Computed values

| formula | case | functional | remark | thermodynamic transition level ε(+2/+1) relative to the valence band maximum of amorphous InGaZnO4 [eV] |
|---|---|---|---|---|
| near-interface O vacancy with added SH, for a-SiO2 on a-InGaZnO4 | 1.3 angstroms inside the InGaZnO4 (amorphous) from interface 1 | HISS | one site in one model; a metastable level in HSE06; the passivant doesn't stay bonded at the defect; includes a wider rearrangement of the stack; the same calculation in HSE06 missed its lab check | 1.46 |